Within r2SCAN, Ca3UN4 [I4/mmm] is found to have a r2SCAN high-frequency relative permittivity of 6.83. triclinic Ba$_{3}$Pb$_{2}$BiO$_{9}$ [P-1] was studied in r2SCAN, from the Fermi surface, where its ⟨ω$_{p}$⟩ equals 2.85 eV. Within r2SCAN, tetragonal MgFeP [P4/nmm] is found to have a largest atomic magnetic moment of 2.81 μB, a μ$_{0M}$ of 0.00 T, a Fermi-level spin polarization magnitude of 0.00 % and an energy gain of the FM state over the most stable alternative spin configuration of -17 meV per magnetic atom. monoclinic CuNbTe$_{2}$ [P2$_{1}$/m] was studied in r2SCAN+rVV10, where its modulus of rigidity (G) equals 43 GPa and its modulus of elasticity equals 109 GPa. BaSn2O3 [C2/c] was studied in r2SCAN, where its volume per atom equals 21 Å³/atom. monoclinic NaMgBO$_{3}$ [C2/c] was studied in phonons at Γ and the response to a field (r2SCAN+rVV10), where its relative permittivity ε$_{r}$ (static, AMSET input) equals 7.6 and its effective polar-optical-phonon (POP) energy equals 68 meV. Mg2ZnTe3 [Cc] was studied in r2SCAN, where its aa component of the lattice thermal conductivity tensor at 300 K (BTE with r2SCAN force constants) equals 11.07 W/(m K), its component of the lattice thermal conductivity tensor along b at 300 K (DFT-r2SCAN, BTE) equals 10.14 W/(m K), its c-axis lattice thermal conductivity at 300 K from the Boltzmann transport equation with r2SCAN equals 11.11 W/(m K), its phonon mean free path at 50% cumulative lattice thermal conductivity at 300 K (BTE, r2SCAN) equals 256.7 nm, its average lattice thermal conductivity κ$_{L}$ at 300 K without isotope scattering (Boltzmann transport equation, r2SCAN) equals 11.01 W/(m K) and its 4ph scattering rate Γ$_{4ph}$ normalised by the total rate for heat-carrying modes at 300 K (BTE with r2SCAN force constants) equals 16.9 %. Within HSE06, monoclinic AgCuAl$_{2}$Te$_{2}$Se$_{2}$ [C2] is found to have a calculated band gap of 1.9 eV. Within r2SCAN+rVV10, from the optical spectrum, Ti4ZnBi2 [I4/mcm] is found to have a plasma frequency ω$_{p}$ of the free electrons of 2.16 eV. monoclinic HfZr$_{4}$O [C2/c] was studied in r2SCAN, where its formation energy per atom equals -1.0 eV atom⁻¹. scheelite-type strontium chromate was studied in r2SCAN, where its aa component of the lattice thermal conductivity tensor at 300 K (BTE with r2SCAN force constants) equals 2.92 W/(m K), its component of the lattice thermal conductivity tensor along b at 300 K (DFT-r2SCAN, BTE) equals 2.92 W/(m K), its c-axis lattice thermal conductivity at 300 K from the Boltzmann transport equation with r2SCAN equals 2.13 W/(m K), its phonon mean free path at 50% cumulative lattice thermal conductivity at 300 K (BTE, r2SCAN) equals 7.5 nm, its average lattice thermal conductivity κ$_{L}$ at 300 K without isotope scattering (Boltzmann transport equation, r2SCAN) equals 2.67 W/(m K) and its 4ph scattering rate Γ$_{4ph}$ normalised by the total rate for heat-carrying modes at 300 K (BTE with r2SCAN force constants) equals 13.6 %. The (1-10) face of triclinic CaAs$_{2}$P [P-1] was studied in r2SCAN, where its electron work function equals 4.8 eV. tetragonal HgBeSe$_{2}$ [I-42d] was studied in r2SCANh, where its volume per atom equals 22 Å³/atom. trirutile nickel antimonate was studied in r2SCAN+U, where its net magnetization equals 0.0 μB/atom. Within HSE06 with independent particles, at long wavelengths, tetragonal Ba$_{2}$AmZrO$_{6}$ [P4/mmm] is found to have a long-wavelength birefringence in the independent-particle approximation with HSE06 bands of 0.051 and a static refractive index (HSE06, independent-particle approximation) of 2.04. ZrMn6Si6 [P6/mmm] was studied in r2SCAN, where its net magnetization equals 0.0 μB/atom.